Compound & Functional & Remark & Result \\
\hline
LiBr(100)/HfSiO4(101) stack & r²SCAN+rVV10 & - & ideal work of separation (W_sep) 0.96 J/m^2; shortest distance across the interface 1.83 Å; interface dipole Δ 1.14 eV \\
W3Ti on amorphous Al2O3 & r²SCAN & a learned potential made the glass & Φ_m,vac (separated metal slab) 3.867 eV; work per unit area to separate the interface without relaxation 3.014 J/m^2 \\